Computed values

the gas-phase protolysis AlH(CH3)2 + CH3C(O)OH → AlH(CH3C(O)O)(CH3) + CH4 / ωB97X-D3(BJ) / reaction entropy at 298 K and 1 bar -49.6 J/(mol K) / zero-point contribution to the reaction enthalpy 2.3 kJ/mol
amorphous indium-zinc oxide (1:5 In:Zn), Zn atom (bonded to 4 O; 3.90 Å from the defect) at an O vacancy (charge 0; the missing O was bonded to 4 Zn; nearest metals Zn at 1.7 Å, Zn at 1.8 Å, Zn at 1.9 Å, Zn at 2.1 Å and Zn at 3.2 Å) / r2SCAN (remark: such values missed their lab check; a learned potential made the glass; it may ionize in a larger cell; the sign means little, as η is near 1) / quadrupole coupling C_Q of ⁶⁷Zn 11.6 MHz / field-gradient asymmetry η 0.95